With hybrid DFT (HSE06), we obtain for KBaI3 (space group R3c) a computed direct band gap of 5.14 eV and a computed electronic band gap E_g with SOC included of 4.82 eV. With r2SCAN+rVV10, we obtain for CAsON2S2F5 (space group P2_1/c) a ΔE_f of -1.2 eV atom⁻¹. Calculations on the (20-21) surface of Y10NiAl3 (space group P63/mmc) with DFT (r2SCAN) yield a surface energy per unit area of 1.1 J m⁻². Calculations on Sm4AlS2 (space group Cmcm) with r2SCAN+rVV10 yield a ρ of 6.30 g/cm3, an energy above the lowest-energy combination of other phases of 15 meV/atom and a density of states at the Fermi energy of 0.59 per eV per atom. With G₀W₀@r2SCAN, before the exciton, we obtain for orthorhombic yttrium(III) fluoride (space group Pnma) a computed G₀W₀ quasiparticle gap (excitonic effects neglected) of 12.26 eV. Calculations on Cd2MnTe3 (space group I-4m2) with DFT (r2SCAN) yield a shear modulus G of 14 GPa and an elastic modulus of 37 GPa. With DFT (r2SCAN), we obtain for ZrTi3 (10-12) (space group P6_3/mmc) an electron work function of 3.6 eV. With HSE06+D3, we obtain for CdSiSb2 (space group I-42d) a ΔE_f of 0.1 eV atom⁻¹. With r2SCAN+DMFT at 600 K with a fixed double counting, we obtain for L10 iron palladium (space group P4/mmm) (double counting: fixed, kelvin: 600) a relative DMFT spectral weight of the magnetic ions at the poorer gap edge (taken as 0 for no gap or a gap set by a wide band) of 0.00 %. With DFT (r2SCAN), we obtain for Ti3Ni4As4 (space group Pm) a shear modulus G of 75 GPa and an elastic modulus of 193 GPa. Calculations on MgMoO3 (space group Pnma) with r2SCAN+U yield a maximum atomic magnetic moment μ_max of 1.13 μB, a magnetization of 0.00 T and a FM stabilisation energy against the most favourable competing order of -10 meV per magnetic atom. Calculations on FeAl2B2 (space group P4/mbm) with DFT (r2SCAN) yield an average volume per atom of 10 Å^3/atom.